{"compound": "YInSb2O8", "space_group": "P2/c", "method": "HSE", "computed direct band gap [eV]": 3.68, "computed band-gap energy (incl. SOC) [eV]": 3.69, "density [g/cc]": 6.39, "ΔE vs. competing phases [meV atom⁻¹]": 28}
{"compound": "IrSiV", "space_group": "#62", "method": "r²SCAN", "largest local moment [Bohr magnetons]": 1.80, "magnetic polarization J [T]": 0.00, "absolute value of the spin polarization at EF [%]": 0.0, "magnetic energy difference ΔE = E_other − EFM (lowest-energy other order) [meV per magnetic atom]": -110}
{"compound": "LaLuZn2", "space_group": "#123", "method": "r²SCAN", "enthalpy of formation [eV/atom]": -0.34}
{"compound": "PPdTi", "space_group": "#62", "method": "r²SCAN", "remark": "the magnetic order is undecided", "net magnetization [Bohr magnetons per atom]": 0.27}
{"compound": "MgZn2-type Tc2Zr", "method": "r²SCAN", "computed band-gap energy [eV]": 0.00, "expt.": "band gap = 0 eV (C14, a metal, no gap)"}
{"compound": "KP3Pd5", "space_group": "#63", "method": "a learned potential, quasi-harmonic to first order, on a structure that the potential relaxed and DFT didn't", "direction-averaged linear CTE at 300 K (MLIP) [×10⁻⁶ K⁻¹]": 14.7, "linear thermal expansivity α averaged over 300–1000 K with a machine-learned force field [×10⁻⁶ K⁻¹]": 15.4, "thermodynamic Grüneisen parameter at 300 K computed with a machine-learned interatomic potential": 2.10, "thermal pressure coefficient at 300 K from a machine-learning potential [MPa/K]": 4.78, "linear thermal expansion coefficient along the a axis at 300 K from a machine-learning potential [×10⁻⁶ K⁻¹]": 11.1, "αb (300 K, MLIP) [×10⁻⁶ K⁻¹]": 17.5}
{"compound": "CLa2Ru", "space_group": "#166", "method": "r²SCAN", "enthalpy of formation [eV/atom]": 0.17}
{"compound": "F8Li2SrZr", "space_group": "#82", "method": "Boltzmann equation in r²SCAN", "average lattice thermal conductivity at 300 K (r2SCAN) [W/m-K]": 2.54}
{"compound": "Cs2RbGaF6", "space_group": "Fm-3m", "method": "r²SCAN", "high-frequency relative permittivity": 2.21, "lowest Γ-point optical vibrational wavenumber [cm^-1]": 45, "highest zone-centre phonon wavenumber with the longitudinal-optical (LO) correction [cm^-1]": 532}
{"compound": "Cs3LiNa2Sb2", "space_group": "#194", "method": "r²SCAN", "net magnetization [Bohr magnetons per atom]": 0.00}
{"compound": "zinc-blende gallium phosphide", "method": "r²SCAN", "hole effective mass in the heaviest direction [m0]": 0.406, "energy separation between the highest and second-highest valence bands at the VBM k-point [eV]": 0.00, "complexity factor Nv*K* for electrons": 7.6, "expt.": "hole mass = 0.6 m_e (single value)"}
{"compound": "BiLiSe2", "space_group": "#227", "method": "HSE", "computed band-gap energy [eV]": 2.09}
{"compound": "SSeTa", "space_group": "#164", "method": "r²SCAN+rVV10", "atomic volume [Å^3/atom]": 20.9}
{"compound": "CsAu(IO3)4", "space_group": "C2", "method": "r²SCAN", "density [g/cc]": 5.31, "ΔE vs. competing phases [meV atom⁻¹]": 9, "cohesive energy per atom [eV/atom]": 2.85}
{"compound": "Tl2HfSe3", "space_group": "C2/m", "method": "r²SCAN+rVV10", "computed band-gap energy [eV]": 1.19}
{"compound": "AsLa4Nb3O16", "space_group": "#81", "method": "r²SCAN", "atomic volume [Å^3/atom]": 14.0}